According to PBE, AlTaO4 [C2/m] has a formation energy of -2.95 eV/atom.

According to PET-OMat-S (machine-learned potential), Fe4PbSi3 [R3] has a formation energy of 0.00 eV/atom.

At the PBEsol level, Hf2TiMoSi4 [Pmmm] (remark: doubtful: it includes the strain energy of another functional's geometry) shows a formation energy of -0.42 eV/atom.

According to r2SCAN, GeBiGaSe4 [I-4m2] (remark: doubtful: it includes the strain energy of another functional's geometry) has a formation energy of -0.20 eV/atom.